r²SCAN+rVV10 run on (112̄0)-oriented α-AlF₃, reaction Al* + 3 F* + 2 NH3(g) → Al vacancy + AlF3(NH3)2(g) at a top Al atom (originally bonded to 5 F), 1.39 nm² slab cell (remark: not checked against measurements) finished: ΔE_rxn per atom removed (overall reaction) = 1.44 eV
DFT-PBEsol run on perovskite BaTiO3 with 2 Na for Ba and 2 Nb for Ti in 8 formula units, one quasi-random cell, stress-free, space group Cm, pseudocubic axes a ≤ b ≤ c, single domain at 0 K and fixed strain (remark: the same calculation in r2SCAN+rVV10 missed its lab check; seems to include a switch that may be irreversible; the cell is polar, so this may be a frozen ferroelectric's response) finished: effective dielectric constant along the b axis over a ±1 MV/cm field range = 219, induced polarization ΔPb at 1 MV/cm (E ∥ b, polarity with the weaker response) = 8.94 μC/cm2, charged energy density for a b-axis field of 1 MV/cm with the dielectrically stiffer polarity = 4.01 J/cm³, b-axis polarisation at 1 MV/cm relative to zero field (softer sense) = 29.61 μC/cm2, energy storage density at 1 MV/cm along b, in the softer direction = 5.04 J/cm³
PBEsol on r²SCAN geometries run on TaSi₂ (tantalum disilicide) (P6₂22), vacancy-mediated migration of scandium, substitutional on the Ta site, paired with a Ta vacancy, chemical potentials limited by the elemental phases or spontaneous vacancy formation, competing compounds neglected (remark: the same calculation in r2SCAN missed its lab check; an upper bound; diffusion in real samples may be far faster) finished: activation energy for diffusion including vacancy formation in the tantalum-rich limit = 8.91 eV, activation energy for diffusion including vacancy formation in the silicon-rich limit = 7.17 eV
rev-vdW-DF2 run on bare monoclinic ZrO2(001), ordered monolayer of the amine C10H6F17N (R-NH2 → RNH2*, R = 1H,1H,2H,2H-perfluorodecyl), 1.86 molecules per nm², 1 per cell (remark: this kind of calculation missed its lab check; such tilts were far too large) finished: cant angle of the chains from the surface normal = 64 °
PBEsol on r²SCAN+rVV10 geometries run on tetragonal PbTiO₃(001) film (space group P4mm) between two short-circuited SrO-terminated SrRuO₃(001) electrodes, 17 cation planes thick, ending in TiO2, cubic perovskite SrRuO3 strained to fit the film, abrupt single-domain model, with Nb in place of all the outermost cations at its top interface, polarized away from the top interface, reached by spontaneous reversal from the opposite polarity (remark: not checked against measurements; sensitive to the k-mesh; carriers spilled into the film in r2SCAN+rVV10, so barriers and fields reflect a pinned band edge, not the interface; electrons in the film probably pin an interface's barrier; sensitive to spin in the reference capacitor; a band edge is near the Fermi level in r2SCAN+rVV10, so carriers may spill into the film in the reference capacitor) finished: shift of the top interface's electron barrier from the stoichiometric interface's (with the stoichiometric capacitor polarized the opposite way) = 0.41 eV
DFT-HSE06 run on HfZrO4 (P21), Ce on Zr's site, an ordered alloy (remark: a further charge may be stable; not checked against measurements) finished: highest thermodynamically stable charge state = 0.00 e
r²SCAN ΔSCF run on amorphous gallium-zinc oxide (1:1 Ga:Zn), O atom (neighbours Ga at 1.81 Å (which has 4 O), Zn at 1.85 Å (4 O), Zn at 1.91 Å (4 O)), non-defective cell, melt-quench realization 8 (remark: not checked against measurements; a learned potential made the glass) finished: ΔEB(O 1s) with respect to the pristine-film O average = -0.31 eV
r²SCAN+rVV10 run on polar orthorhombic (Pca21) Hf₀.₅Zr₀.₅O₂ with Ba on 3.12% of the cation sites and compensating vacancies on 1.56% of the O sites, (001) thin film, +2% epitaxial strain, one Zr₁₆Hf₁₅BaO₆₃ SQS supercell, lowest unconstrained path found for ferroelectric switching of 32 f.u. finished: VTS per cation = 35.03 Å3, calculated band gap (at the transition state) = 4.1 eV
DFT-r2SCAN run on amorphous gallium-zinc oxide (1:2 Ga:Zn), O atom (bonded to 4 Zn at 1.87 to 2.06 Å), non-defective cell, melt-quench realization 4 (remark: such values missed their lab check; a learned potential made the glass) finished: C_Q(¹⁷O) = -2.73 MHz, electric-field-gradient (EFG) asymmetry η = 0.40
DD-PBE0 on HSE06 geometries run on monoclinic HfO2 (P21/c), C on O's site next to Lu on Hf's site, charge +2, spin 1/2, on the O site with 3 Hf at a mean 2.08 Å, about C1 symmetry finished: total net spin on carbon atoms = 0.54 electrons, total net spin on hafnium atoms = 0.17 electrons, total net spin on lutetium atoms = 0.00 electrons, total net spin on oxygen atoms = 0.29 electrons
DFT-r2SCAN run on amorphous In-Ga oxide (In:Ga = 1:2), Ga atom (bonded to 4 O at 1.80 to 1.89 Å), defect-free, quenched sample 4 (remark: such values missed their lab check; a learned potential made the glass; the sign means little, as η is near 1) finished: C_Q(⁷¹Ga) = 19.0 MHz, electric-field-gradient (EFG) asymmetry η = 0.93
HISS run on In on Hf's site near the interface of amorphous HfO2 on amorphous In3GaZn2O8, 0.0 Å into the amorphous In3GaZn2O8 from interface 1, at a site bonded to 6 O (remark: one site in one model; shallow levels aren't counted) finished: stable charge state q at EF = EV (amorphous In₃GaZn₂O₈) = 1 e, stable charge state with the Fermi level at the conduction band minimum of a-In₃GaZn₂O₈ = -1 e